DFT results

An F atom (in ClF2; bonded to Cl; F-Cl 1.65 Å) of reacted ClF3 (split into ClF2 (on O) and F (on Hf)) on (001) facet of monoclinic-phase HfO2, fluorinated to 7.6 bridging F per nm² (θ = 0.95 nm⁻²) was studied in PBEsol ΔSCF on r²SCAN+rVV10 geometries (remark: not checked against measurements; one of several forms of this termination; the surface is metastable, as it has a lower form; other products may be lower; less sure, as electrons probably drifted into a level that the hole pulls down), where its core-level F 1s binding-energy shift (relative to F bonded to Cl in gaseous ClF3, a mean over 3 such atoms) equals -0.81 eV.
Within r²SCAN ΔSCF on r²SCAN+rVV10 geometries, an F atom (in C4F5; bonded to C; F-C 1.29 Å; one of 3 alike) of reacted octafluorocyclobutane (split into C4F5 (on N and Si) and 3 × F (on Si)) on bare β-Si3N4(0001) (coverage 0.67 per nm²) (remark: not checked against measurements; the surface is metastable, as it has a lower form; other products may be lower) is found to have a core-level F 1s binding-energy shift (relative to F bonded to C in gaseous C4F8) of -0.72 eV, an initial-state part of the F 1s shift (relative to F bonded to C in gaseous C4F8) of 0.70 eV and a final-state (screening) part of the F 1s shift (relative to F bonded to C in gaseous C4F8) of -1.42 eV.
Within HSE06 ΔSCF on r²SCAN+rVV10 geometries, an F atom (bonded to 3 La of the surface; F-surface La 2.45 to 2.60 Å; one of 2 alike) of reacted NF3 (split into NO (with O from the slab, on La and O) and 3 × F (on La)) on clean hexagonal La2O3(0001) (θ = 0.83 nm⁻²) (remark: not checked against measurements; other products may be lower; a little less sure, as it converged slowly) is found to have a core-level F 1s binding-energy shift (relative to F bonded to N in gaseous NF3) of -6.82 eV.